{"formula": "amorphous Ga-Zn-O with Ga:Zn = 5:1", "case": "O atom (bonded to 2 Ga and 1 Zn; 3.27 Å from the defect) at an O vacancy (charge +2; the missing O was bonded to 3 Ga; nearest metals Ga at 2.2 Å, Ga at 2.4 Å, Ga at 2.5 Å, Ga at 2.5 Å and Ga at 2.8 Å)", "xc": "r2SCAN meta-GGA", "remark": "such values missed their lab check; a learned potential made the glass; includes a lasting rearrangement of the glass", "quadrupole coupling C_Q of ¹⁷O [MHz]": 5.84, "field-gradient asymmetry η": 0.24}